DFT results

formula & case & functional & remark & +2/+1 ionization level above the VBM of bixbyite In2O3 [eV] & +2/0 ionization level above the VBM of bixbyite In2O3 [eV] \\
\hline
O vacancy with added NH near the interface of amorphous Al2O3 on bixbyite In2O3(001) & site in bixbyite In2O3, depth 0.0 Å, origin at interface 1 & TASK & one site in one model; one charge is only metastable; the glass itself may hold the carrier; involves a charge at which the stack's own anions bond to each other; the same calculation in HSE06 missed its lab check & -0.53 & -0.33 \\